DFT results

triclinic C₃₈H₃₂O₄Si₄ [P-1] by r²SCAN+rVV10 → average Bader charge of H 0.05 e, average Bader charge of Si 3.16 e, average Bader charge of C -0.19 e, average Bader charge of O -1.69 e